Calculated properties

At the r2SCAN level, Sn4IrRhSr2 (Amm2) shows a Fermi-level density of states g(EF) in the presence of SOC of 0.43 per eV per atom.
At the r2SCAN level, K3TiO3NH2 (P-1) shows a minimum N–H interatomic distance of 1.02 Å, a minimum Ti–O interatomic distance of 1.79 Å and a minimum K–O interatomic distance of 2.65 Å.
At the r2SCAN level, Y6Pd5Cu (Cmmm) shows a (ρλ)_max (worst transport axis) of 11.5 ×10⁻¹⁶ Ω m².
At the r2SCAN level, Cr2NiRh2 (C2/m) shows a plasma frequency ωp of 2.75 eV, an rms Fermi velocity ⟨v_F²⟩^(1/2) of 2.48 ×10⁵ m/s, a product of resistivity and mean free path of 17.5 ×10⁻¹⁶ Ω m², a minimum plasma frequency of 2.48 eV, a largest intraband plasma frequency of 3.05 eV and a resistivity–mean free path product along the best axis of 14.9 ×10⁻¹⁶ Ω m².
At the r2SCAN level, ZnIr3 (I4/mmm) shows an optical reflectivity R at 450 nm of 64 %, an optical reflectivity R at 550 nm of 66 %, an optical reflectivity R at 633 nm of 67 % and an optical reflectivity R at 650 nm of 67 %.
At the r²SCAN+U level, Sr2NiB2O6 (C2/m) shows a calculated VBM–CBM gap of 4.11 eV.
According to r²SCAN shifted to the HSE06 gap, Zn2TiO4 (P4322) has a photon energy hν at the 1 per micron onset of direct absorption of 4.35 eV, a calculated E_onset − Eg of 0.19 eV, a photon energy hν at the 10 per micron onset of direct absorption of 4.79 eV, an absorption coefficient at 589 nm from direct transitions of 0.00 per μm and an ideal solar cell efficiency for a 0.5 μm thick absorber with direct absorption only of 0.0 %.
According to r2SCAN, SnRbF3 (P21/c) has a mean Rb Bader volume of 25.4 Å³, a mean Sn Bader volume of 28.1 Å³ and a mean F Bader volume of 16.3 Å³.
According to r2SCAN, SrIrGa6 (P4/mmm) has a bulk modulus B of 81 GPa.
At the r²SCAN shifted to the HSE06 gap level, EuBe3O4 (P-62c) shows a n(E ⊥ c) at 589 nm of 1.99 and a real part of the refractive index for E ∥ c at 589 nm of 1.91.
According to r2SCAN, SnCu3 (P63/mmc) has a ⟨ε2^inter⟩ (800–2500 nm) of 20.
At the r2SCAN level, Ir2MgLaGe2 (P-3m1) shows a volume per atom of 19.0 Å³ per atom.
According to r2SCAN, PdCuAl2 (P4/mmm) has an Im ε_inter at ħω = 0.5 eV of 13, an Im ε_inter at ħω = 0.75 eV of 11, an Im ε_inter at ħω = 1 eV of 21, an Im ε_inter at ħω = 1.25 eV of 35, an Im ε_inter at ħω = 1.5 eV of 19 and an Im ε_inter at ħω = 2 eV of 22.
According to r2SCAN, Al16Rh7Zr6 (Fm-3m) has a μ_Zr of 0.17 Bohr magnetons.
According to r2SCAN, FeTaHf2 (P4/mmm) has a (ρλ)_max (worst transport axis) of 17.5 ×10⁻¹⁶ Ω m² and a spin polarization of the current of -7 %.
At the r2SCAN level, Ga4RuNi2Ca (R-3m) shows a N_3d(EF) of Ca in states/(eV·Ca atom) of 0.42, a N_3d(EF) of Ni in states/(eV·Ni atom) of 0.49, a N_4d(EF) of Ru in states/(eV·Ru atom) of 0.70, a N_4s(EF) of Ga in states/(eV·Ga atom) of 0.041 and a N_4p(EF) of Ga in states/(eV·Ga atom) of 0.32.